Computed values

At the PET-OMat-S (machine-learned potential) level, cubic Fe2CoSn in F-43m, No. 216 shows a min. optical phonon freq. at Γ (imag. as negative) of 176.6 cm^-1.
At the HSE level, tetragonal CdGeSe2 in P4/mmm, No. 123 shows an average volume per atom of 22.5 A^3/atom.
At the GGA-PBEsol level, tetragonal SrCa2Cd in P4mm, No. 99 shows a density of electronic states g(E) within roughly 0.2 eV on either side of the Fermi level of 0.988 states/eV per atom, a Hill shear modulus of 11.77 GPa, an E_Hill of 29.83 GPa, an elastic constant C11 of 36.30 GPa, an elastic constant C12 of 12.45 GPa and an elastic constant C13 of 17.57 GPa.
At the HSE level, hexagonal Ir2B3 in P6_3/mmc, No. 194 shows a calculated energy band gap of 0.00 eV.